When the (100) surface of IrRhNi₂ in I4̄m2 (7.2 Å film) is calculated with PBEsol+DMFT, the largest long-lived d-shell local moment in the paramagnetic state is 0.369 Bohr magnetons, the largest equal-time local magnetic moment of any d shell is 1.281 Bohr magnetons and the effective mass enhancement is 1.588. We ran r²SCAN on Pd incorporated on the Co sublattice (PdCo) in Ru₆CoAg in P4/mmm (1 in 4) and found that its unit-cell parameter a is 3.788 Å, its length of lattice vector c is 7.608 Å, its average distance from the dopant site to its 12 nearest neighbors is 2.687 Å and its volume change per atom is 1.100 %. We ran rev-vdW-DF2 on Bi substituting for Te (site 3 of 3) in W2Mo2S5Te3 in P3m1 (1 in 9) (remark: doubtful: the moment doesn't fit the electron count, so bands are partly filled on this k-mesh) and found that its calculated energy separation between the highest filled and lowest empty states is 0.000 eV. We ran DSH on MgZn₃SSe₃ in Cm and found that its calculated largest gap near EF is 3.454 eV and its calculated energy separation between the highest filled and lowest empty states is 3.454 eV. We ran SevenNet-0 (machine-learned potential) on La₂ZnPtO₆ in R3̄ and found that its Voigt–Reuss–Hill shear modulus is 45.24 GPa, its Young's modulus (Voigt–Reuss–Hill average) is 122.9 GPa, its elastic tensor component C11 is 217.0 GPa, its elastic tensor component C12 is 138.8 GPa, its elastic tensor component C13 is 103.4 GPa and its elastic tensor component C33 is 190.7 GPa. When I incorporated on the Te sublattice (ITe) in CdZn₃S₂Te₂ in P4̄m2 (1 in 8) is calculated with GGA-PBEsol, the calculated largest gap near EF is 0.674 eV and the calculated energy separation between the highest filled and lowest empty states is 0.000 eV. When a neutral In-site vacancy (VIn) (5-fold site) in Sr₃In₈Sn₃ in C2/m (28-atom cell) is calculated with SOGGA, the density of states N(E) averaged over approximately EF ± 0.4 eV is 0.432 states/eV per atom. We ran HSE on β-NaFeO2-type MgSnN₂ and found that its volumetric mass density is 5.136 g/cc, its average nearest-neighbor distance ⟨dNN⟩ is 2.064 Å, its unit-cell parameter a is 5.901 Å, its length of lattice vector b is 6.864 Å, its length of lattice vector c is 5.461 Å and its average distance between Sn and its 4 nearest neighbours is 2.060 Å. When Sb substituting for S (site 2 of 4) in TiSn2PtS8 in P-3m1 (1 in 24) is calculated with r2SCAN+D3(BJ), the unit-cell parameter a is 3.609 Å, the length of lattice vector c is 22.39 Å, the average distance from the dopant site to its 3 nearest neighbors is 2.587 Å and the volume change per atom is 0.207 %. We ran GGA-PBEsol on Li substituting for Cu in Ag5Cu in P-3m1 (1 in 4) and found that its ΔE_sub is -0.72 eV. When In2SeS in P63mc is calculated with HSE06+D3(BJ), the calculated largest gap near EF is 1.408 eV and the calculated energy separation between the highest filled and lowest empty states is 1.408 eV. We ran PET-OMAD-S (machine-learned potential) on Ca₄Pd₃Cu in Pmm2 and found that its cell volume per atom is 22.6 Å3/atom. When LaYO3 in P-6m2 is calculated with MACE-MPA-0 (machine-learned potential), the cell volume per atom is 21.0 Å3/atom. When the (110) surface of MgYPt₂ in Fm3̄m (9.4 Å film) is calculated with GGA-PBEsol, the surface energy γ is 1.14 J m-2. When Ti₄TaAl₅ in P4/mmm is calculated with EAM (force field) (remark: doubtful: it relaxed to a cell whose proportions differ from the given one's by over 8%), the cell volume per atom is 17.5 Å3/atom. When the (110) surface of ScIrCoGa in F4̄3m (8.6 Å film) is calculated with BEEF-vdW, the calculated band gap is 0.00 eV. We ran r²SCAN on the (100) surface of CaMgGe in Pnma (7.4 Å film) and found that its calculated band gap is 0.19 eV. When TiIrGe in P6̄2m is calculated with r²SCAN, the density of states N(E) averaged over approximately EF ± 0.4 eV is 0.636 states/eV per atom. We ran rev-vdW-DF2 on SnGe4Te5 in Cm (remark: doubtful) and found that its CBM effective mass is 0.08 m_e. We ran PET-OMat-S (machine-learned potential) on Mn₂FePtNiPd₇ in Cm and found that its bulk modulus K is 152 GPa. When the (110) surface of L21 CeCu₂In (4.7 Å film) is calculated with GGA-PBEsol, the average nearest-neighbor distance ⟨dNN⟩ is 2.696 Å, the height difference between the highest and lowest nuclei in the film is 2.753 Å and the minimum distance between any two atoms is 2.643 Å. When Zr₄PtAg in P4/mmm is calculated with EAM (force field), the cell volume per atom is 21.2 Å3/atom. When Sb substituting for Si in Sc2AlSi2 in C2/m (1 in 12) is calculated with HSE, the ΔE_sub is 0.68 eV. We ran GGA-PBEsol on the (112̄0) surface of NaNdSe₂ in R3̄m (6.3 Å film) and found that its CBM depth below vacuum is 3.90 eV. We ran GGA-PBEsol on the (110) surface of Heusler Co2MnGa in Fm-3m (6.0 Å film) and found that its total magnetic moment per atom is 1.14 μB/atom. We ran r²SCAN on Cl incorporated on the O sublattice (ClO) (site 3 of 4) in ordered Mg₀.₅Zn₀.₅O in Cmmm (1 in 12) and found that its ΔE_sub is 5.35 eV. We ran GGA-PBEsol on Sc₂SiSe in Cmcm and found that its calculated band gap is 0.00 eV. We ran HSE on Ba₄Ti₄P₇N in I4̄2m and found that its calculated band gap is 0.00 eV. When SrFeCr₂O₈ in P3̄m1 is calculated with r²SCAN, the unit-cell parameter a is 5.405 Å and the length of lattice vector c is 6.754 Å. We ran optB88-vdW on a sheet of Hf₃Se₂ in I4/mmm (3 layers) and found that its cleavage energy is 0.52 J m-2. When the (010) surface of Pd₂Au₃Sn₂ in C2/m (8.7 Å film) is calculated with PET-OMat-S (machine-learned potential), the surface energy γ is 0.87 J m-2. When Pb₅SnTe₆ in C2/m is calculated with HSE (remark: doubtful), the CBM effective mass is 0.14 m_e.